clean Si(001)-2×1, gain peak (mostly the Si-H stretch of SiH bonded to Ge and two Si) in the infrared difference spectrum (after less before, reacting groups only, field normal to the surface, 20 cm-1 line width) of the step SiH2Cl2(g) → SiHCl2* + H* (at the two atoms of one dimer (bare Si and bare Ge)), 2.4 nm² cell
functional: r2SCAN+rVV10
remark: not checked against measurements; the product may have lower forms
infrared intensity per cell of a single line as high as the gain peak: 8.4 km/mol

OH-terminated α-cristobalite SiO2(101) with 4.9 single Si-OH groups per nm², gain peak (mostly the antisymmetric C-H stretch of CH3 bonded to Si) in the infrared difference spectrum (after less before, reacting groups only, field normal to the surface, 20 cm-1 line width) of the step O-H* + SiMe3(OMe) → O-SiMe2(OMe)* + CH4, 1.6 nm² per periodic cell
functional: r2SCAN+rVV10
remark: not checked against measurements; the product may have lower forms
infrared intensity per cell of a single line as high as the gain peak: 9.1 km/mol